Calculated properties

When interstitial Fe in wurtzite GaN (P63mc) (charge +1, 3 unpaired electrons) is calculated with HSE06, the on-site force constant of Fe (softest direction) is 10.6 eV/Å², the on-site force constant of Fe (intermediate direction) is 15.0 eV/Å² and the on-site force constant of Fe (stiffest direction) is 15.0 eV/Å². We ran PBEsol on a Fe substitutional on Al (Fe_Al) in zinc blende AlSb (charge-neutral, N↑ − N↓ = 5) (remark: its small supercell probably lowers the symmetry) and found that its on-site force constant of Fe (softest direction) is 7.4 eV/Å², its on-site force constant of Fe (intermediate direction) is 7.7 eV/Å² and its on-site force constant of Fe (stiffest direction) is 7.8 eV/Å². When a Fe substitutional on B (Fe_B) in zinc blende BN (q = -2, 3 unpaired spins) is calculated with HSE06 (remark: from a small supercell, whose images affect the defect strongly), the on-site force constant of Fe (in any direction) is 28.7 eV/Å².